First-principles data

At the HISS level, an N dangling bond (backed by two Si and one Ga) with added F near the interface of Si3N4 on the polar faces of GaN (1.4 Å into the amorphous Si3N4 from interface 1, the Ga face, (0001), of GaN against Si3N4) (remark: one site in one model; shallow levels aren't counted; a lower structure may be missing) shows a q (E_VBM ≤ E_F ≤ E_CBM, GaN) of 0.00 e.